Simulation summary

trigonal Sc3In2GaN6 [P-3m1], v_{Sc}^{0} center (site 2 of 2), relative to the pure elements, supercell of 36 atoms | r2SCAN+D3(BJ) | defect formation energy 10.6 eV
trigonal CsTiO6I [P312], v_{O}^{0} center, relative to the pure elements, supercell of 27 atoms | r2SCAN meta-GGA | defect formation energy 1.6 eV
trigonal Ta3Nb2C2N3 [P3m1], C_{N}^{0} center (next to 6 Nb), relative to the pure elements, supercell of 40 atoms | DFT (PBEsol) | defect formation energy 2.3 eV
ErPd3S4 [Pm-3n], neutral Er vacancy, 32-atom cell, from the pure elements | PET-OMat-S (machine-learned potential) | defect formation energy 4.7 eV